Simulation summary

According to r2SCAN+rVV10, C2H2BClF3N (space group P-1) has an electron DOS mass m_de of 17 mₑ, an effective density of states in the conduction band at room temperature of 1.8e+21 per cm³, an energy separation to the next conduction band of 0.00 eV, a hole effective mass m_p* of 10 mₑ, a hole density-of-states effective mass of 10 mₑ and a N_V (300 K) of 8.4e+20 per cm³. At the r2SCAN meta-GGA level, Mg2AsPO7 (space group Cm) shows an electron DOS mass m_de of 0.51 mₑ, an effective density of states in the conduction band at room temperature of 9.2e+18 per cm³, an energy separation to the next conduction band of 2.91 eV, a hole effective mass m_p* of 3.6 mₑ, a hole density-of-states effective mass of 4.3 mₑ and a N_V (300 K) of 2.2e+20 per cm³.